First-principles data

Q: What does TASK give for an interfacial N dangling bond backed by two Ga and one Al, with F added, in Si₃N₄ on the polar faces of Al₀.₂₅Ga₀.₇₅N (d = 1.1 Å into Al₀.₂₅Ga₀.₇₅N, interface 2: N-polar Al₀.₂₅Ga₀.₇₅N(0001̄)/Si₃N₄) (remark: one site in one model; shallow levels aren't counted; a lower structure may be missing; the passivant doesn't stay bonded at the defect; the defect moves or rebonds away from this site; a nearby site is lower; a lower state of another sort isn't counted; its depth differs with its charge)?
A: The lowest-energy charge state with the Fermi level at the Al₀.₂₅Ga₀.₇₅N valence band edge is 0.00 e and the stable charge state at the CBM of Al₀.₂₅Ga₀.₇₅N is -2 e.

Q: What does r2SCAN on r2SCAN+rVV10 geometries give for an O atom (in Cl2OV; bonded to V) of the adsorbed product of the step N-H* + VOCl3 → N-VOCl2* + HCl on β-Si₃N₄(0001) slab terminated by 6.0 NH₂ and 6.0 NH per square nanometer of surface (0.67 nm⁻² coverage) (remark: the product may have lower forms; less sure, as electrons probably drifted into a level that the hole pulls down)?
A: The net Bader charge of the core-ionized oxygen atom, core-hole charge included is -0.51 e and the Bader electrons gained by the adsorbate upon core-hole creation (overestimates the charge transfer) is 0.48.